Computed values

C5Mo2Si2Ta (space group P3m1) was studied in DFT-PBEsol, where its density of states within about 0.4 eV of the Fermi level equals 0.496 states/eV per atom.
A (0001) slab of Al2Nb2Ti3 (space group R-3m) (6.7 Å thick film) was studied in DFT-PBEsol, where its surface energy equals 2.55 J/m2.
The (11-20) surface of ZnIn4P4S (space group R3m) (6.2 Å film) was studied in DFT-PBEsol, where its ionization energy equals 5.26 eV.
Within DFT-PBEsol, CsPrS2 (space group P63/mmc) is found to have a density of states within about 0.4 eV of the Fermi level of 1.390 states/eV per atom, a spin polarisation near the Fermi level of 99.94 % and a largest spin moment on one atom of 1.982 μB.
A Ga dopant on a B site (Ga(B)) in BNi (space group C2/c) (on 1 of 16 sublattice sites) was studied in MS-B86bl (remark: doubtful: it includes the strain energy of another functional's geometry), where its substitution energy equals 1.82 eV.
Cu2GeSe2Te (space group Cmc21) was studied in DFT-HSE06, where its calculated band gap equals 0.76 eV.
LaSe8Zr4 (space group R-3m) was studied in DFT-r2SCAN, where its density of states within about 0.4 eV of the Fermi level equals 0.421 states/eV per atom.
CuIn2Pd3 (space group P4/mmm) was studied in DFT-PBEsol, where its volume equals 15.7 Å³/atom.
Within r2SCAN+SOC, neutral antisite Sb on the Ga sublattice (Sb(Ga)) (site 6 of 6) in AlGa3N2Sb2 (space group P1) (32 atoms/cell) is found to have a density of states within about 0.4 eV of the Fermi level of 0.200 states/eV per atom.
Ga4V2Zr (space group I4/mmm) was studied in DFT-PBEsol, where its bulk modulus equals 147 GPa.
A (10-10) slab of Ag3Ca2Mg (space group P-3m1) (8.7 Å thick film) was studied in HSEsol, where its calculated band gap equals 0.00 eV.
AuPd2Zn (space group P4/mmm) was studied in DFT-r2SCAN, where its density of states within about 0.4 eV of the Fermi level equals 0.259 states/eV per atom.
A (10-10) slab of F6NiSn2 (space group P-3) (20.3 Å thick film) was studied in HSE03, where its net moment equals 0.22 μB/atom.
A (101) slab of Al4Mg5Zn4 (space group I4/m) (11.3 Å thick film) was studied in SOGGA, where its work function equals 3.86 eV.
AgGaSe3Zn (space group Cm) was studied in DFT-PBEsol, where its energy of formation equals -0.48 eV/atom.
A neutral vacancy on the Sc sublattice (V(Sc)) in Ga2GeO8Sc2 (space group C2/m) (26 atoms/cell) was studied in DFT-r2SCAN, where its calculated gap between filled and empty levels equals 0.924 eV.
Within DFT-PBEsol, the (11-20) surface of AlNbC2 (space group R-3m) (9.3 Å film) is found to have a density of states within about 0.2 eV of the Fermi level of 0.331 states/eV per atom.
Within TASK, O6Pt2Sn (space group C2/m) is found to have a calculated band gap of 2.11 eV.
A (11-20) slab of Au3In3PdSn3 (space group P3m1) (8.9 Å thick film) was studied in DFT-HSE06 (remark: doubtful: it includes the strain energy of another functional's geometry), where its surface energy equals 0.72 J/m2.
Al4Cu5 (space group I4/mmm) was studied in BEEF-vdW (remark: doubtful: it includes the strain energy of another functional's geometry), where its energy of formation equals -0.13 eV/atom.
Within HSE12s, a (0001) film of Mg3YCu3 (about 9 Å thick (on the ordered crystal's own axes)) is found to have a calculated band gap of 0.00 eV.
Within DFT-PBEsol, a (10-10) slab of Al3NiTa2 (space group P63/mmc) (13.2 Å thick film) is found to have a density of states within about 0.2 eV of the Fermi level of 0.583 states/eV per atom.
A (0001) slab of Fe2MnNi2 (space group R-3m) (4.0 Å thick film) was studied in DFT-HSE06, where its calculated band gap equals 0.00 eV.
A B dopant on a Se site (B(Se)) (site 1 of 2) in 2H ε-GaSe (on 1 of 16 sublattice sites) was studied in MACE-MPA-0+D3(BJ) (machine-learned potential), where its substitution energy equals 3.71 eV.